First-principles data

dissociation of adsorbed SiBrI2 into SiI2* and Br* on Si-terminated t-WSi2(112) (tetragonal) was studied in rev-vdW-DF2 (remark: the saddle has no imaginary mode on a rigid slab), where its Br-Si bond length in the transition state (breaking bond) equals 2.69 angstrom, its net charge on the adsorbate at the saddle point (Bader partitioning) equals -0.53 e and its zero-point energy contribution to the forward activation barrier equals -0.01 eV.